{"formula": "gaseous Nb(O)H(OiPr)2⁻", "case": "doublet, anion of: hydridodiisopropoxooxoniobium", "xc": "ωB97X-D3(BJ)", "net atomic charge of niobium in the Hirshfeld scheme [e]": 0.59, "Hirshfeld charge on the terminal O atom bonded to the central Nb [e]": -0.54, "Hirshfeld charge on the terminal H atom bonded to the central Nb [e]": -0.23, "least positive Hirshfeld charge on one isopropoxo ligand [e]": -0.44, "most positive Hirshfeld charge on one isopropoxo ligand [e]": -0.38, "net Hirshfeld spin population at the Nb site": 0.85}